First-principles data

Formula, Method, Remark, Migration energy of the substitutional aluminum–rhodium vacancy complex along [1-10] [eV], Migration energy of the substitutional aluminum–rhodium vacancy complex along [11-4] [eV], "Al interstitial/interstitialcy migration energy, [1-10] direction [eV]", "Al interstitial/interstitialcy migration energy, [11-4] direction [eV]"
intergranular diffusion of Al along the Σ9 (221)[1-10] symmetric tilt boundary in fcc Rh, RPBE, the same calculation in r2SCAN missed its lab check, 0.80, 0.87, 0.68, 1.93